First-principles data

r²SCAN+U+rVV10 predicts that monoclinic Cu2NpI6 [C2/m, No. 12] has an enthalpy of formation of -0.74 eV atom⁻¹.

r²SCAN+rVV10 predicts that triclinic C6H8O6U [P-1, No. 2] has an enthalpy of formation of -1.01 eV atom⁻¹.

r2SCAN predicts that monoclinic AgAuF3 [P2_1/c, No. 14] has an enthalpy of formation of -1.15 eV atom⁻¹.

r²SCAN+rVV10 predicts that monoclinic TlScI4 [C2/m, No. 12] has an enthalpy of formation of -1.16 eV atom⁻¹.

r²SCAN+U predicts that monoclinic Sr7Mn4O15 [P2_1/c, No. 14] has an enthalpy of formation of -2.71 eV atom⁻¹.

r2SCAN predicts that YbAlB4 [Cmmm] has an enthalpy of formation of -0.50 eV atom⁻¹.

r2SCAN gives monoclinic NiCuSb4 [P2_1/c, No. 14] an enthalpy of formation of -0.03 eV atom⁻¹.

r2SCAN gives rhombohedral Sc4CoNi2Cu [R-3m, No. 166] an enthalpy of formation of -0.37 eV atom⁻¹.

r2SCAN gives cubic MgIr2Ga [Fm-3m, No. 225] an enthalpy of formation of -0.51 eV atom⁻¹.

r²SCAN+rVV10 predicts that orthorhombic LiPbBrCl2 [Cmcm, No. 63] has an enthalpy of formation of -1.56 eV atom⁻¹.

r2SCAN gives tetragonal Sr2Cu3AuSb4 [P-4m2, No. 115] an enthalpy of formation of -0.52 eV atom⁻¹.

r²SCAN+rVV10 predicts that triclinic C17H13BF2N2O [P-1, No. 2] has an enthalpy of formation of -0.32 eV atom⁻¹.

r2SCAN predicts that LaSc2S4 [Cmcm] has an enthalpy of formation of -2.33 eV atom⁻¹.

r2SCAN gives monoclinic Sr2PdCu [P2_1/m, No. 11] an enthalpy of formation of -0.35 eV atom⁻¹.

r2SCAN gives monoclinic Pd8ZnBi2 [C2/m, No. 12] an enthalpy of formation of -0.25 eV atom⁻¹.

r2SCAN gives orthorhombic Hf3Co [Cmcm, No. 63] an enthalpy of formation of -0.16 eV atom⁻¹.

r²SCAN+rVV10 predicts that monoclinic Na3SmEr2Te6 [C2/m, No. 12] has an enthalpy of formation of -1.56 eV atom⁻¹.

r2SCAN predicts that tetragonal Sc5PtCu4 [P4/mmm, No. 123] has an enthalpy of formation of -0.48 eV atom⁻¹.

r²SCAN+U+rVV10 predicts that Cu2NiBr8 [P-1] has an enthalpy of formation of -0.34 eV atom⁻¹.

r2SCAN predicts that monoclinic Y3Rh7P4 [C2/m, No. 12] has an enthalpy of formation of -1.17 eV atom⁻¹.

r2SCAN gives K2NaH2Cl [P4/mmm] an enthalpy of formation of -0.88 eV atom⁻¹.

r²SCAN+rVV10 gives monoclinic C7H10Cl2F6N3O4P3 [P2_1, No. 4] an enthalpy of formation of -0.86 eV atom⁻¹.

r2SCAN predicts that monoclinic La4AgIn [P2_1/m, No. 11] has an enthalpy of formation of -0.32 eV atom⁻¹.

r²SCAN+rVV10 gives orthorhombic Pa2Se4Br [Ima2, No. 46] an enthalpy of formation of -1.54 eV atom⁻¹.